First-principles data

Task: estimate the RPBE result for a (0001)-oriented surface of In2BiTe in P-3m1, No. 164 (remark: on (0001), C nearest to Te, O to In and Te).
Answer: energy of CO2's fragments side by side in RPBE 2.56 eV